DFT results

- Si in Fd-3m, ordered alloy with Mg on 1 of 16 Si sites, neutral Si15Mg cell of symmetry F-43m, in tension along [111], other stresses relaxed: PBEsol (remark: not checked against measurements; the structure may change to another form before the highest stress; earlier instabilities weren't tested) theoretical tensile strength, taken at the first true-stress peak 14.5 GPa, engineering strain corresponding to the ideal tensile strength 17.2 %, Δσ_ideal/σ_ideal(pure host) -28.2 %